Simulation summary

| Compound | Space group | Functional | E_f [eV atom⁻¹] |
|---|---|---|---|
| HfK2F6 | No. 147 | r2SCAN+rVV10 | -3.72 |
| CdCu4Yb | No. 216 | DFT (r2SCAN) | -0.21 |